With SevenNet-l3i5 (machine-learned potential), we obtain for ordered Si0.5Ge0.5 in P-6m2 (-2.4% biaxial strain in the (10-10) plane) a volume of 21 Å³/atom.
Calculations on MoTiN2 in P-6m2 with MACE-MPA-0 (machine-learned potential) yield a volume of 10 Å³/atom.